We ran r2SCAN meta-GGA on K$_{3}$AlO$_{3}$ [C2/m, no. 12] and found that its donor level depth E$_{C}$ − E$_{D}$ (hydrogenic model) is 177.0 meV, its effective Bohr radius of a hydrogenic donor is 5.9 Å and its static relative permittivity ε$_{r}$ screening a point charge is 7.8.
We ran r2SCAN meta-GGA on Sc$_{2}$MgC [R$\bar{3}$m, no. 166] and found that its density is 2.72 g/cm3, its cohesive energy (E$_{coh}$) is 4.80 eV per atom and its DOS(E$_{F}$) is 0.364 per eV per atom.
When monoclinic aluminum niobate [C2/m, no. 12] is calculated with r2SCAN meta-GGA, the density is 4.33 g/cm3, the formation energy ΔE$_{cp}$ relative to the most competing phases is -27 meV atom⁻¹ and the cohesive energy (E$_{coh}$) is 6.64 eV per atom.
We ran r²SCAN+rVV10 on MnZr$_{3}$Se$_{8}$ [R$\bar{3}$m, no. 166] and found that its calculated energy band gap is 0.00 eV.